Simulation summary

r2SCAN meta-GGA gives a dilute Cd solute in Ta4SiC2 (space group Cmcm) a heat of solution of Cd of 1.97 eV, a heat of solution of Cd at saturation of 1.97 eV and a change of volume by one atom of Cd of 6.9 Å³.

r2SCAN meta-GGA gives Hf3SiN (space group Cmcm) a bulk modulus of 186 GPa.